Simulation summary

| formula | space group | method | onset of direct absorption at 1 per μm [eV] | calculated onset above band gap [eV] | onset of direct absorption at 10 per μm [eV] | direct absorption at 589 nm [per μm] | efficiency of an ideal solar cell 0.5 μm thick by direct absorption [%] |
|---|---|---|---|---|---|---|---|
| triclinic NaAgZr2F11 | No. 2 | r2SCAN shifted to the HSE06 gap | 3.16 | 0.07 | 5.15 | 0.00 | 1.1 |